With ωB97M-V/SMD//B3LYP-D4, we obtain for the aqueous cleavage of the Si-O bond of Si(NH2)2(OH)-OSiH3 (a cluster model of silicon oxynitride) by H3PO4 with H3O⁺ (3 further explicit waters, etchant at 1 mol/L, its parts already together, associative path) (remark: this method missed its lab check) an electronic energy of the sixth intermediate relative to the separated reactants (adduct) of -164.2 kJ/mol, an electronic energy of the seventh transition state relative to the separated reactants (H transfer) of -146.3 kJ/mol, an electronic energy of the seventh intermediate relative to the separated reactants (adduct) of -159.5 kJ/mol, an electronic energy of the eighth transition state relative to the separated reactants (Si-O breaks) of -136.7 kJ/mol and a ΔE_elec of the product complex vs. separated reactants of -165.1 kJ/mol.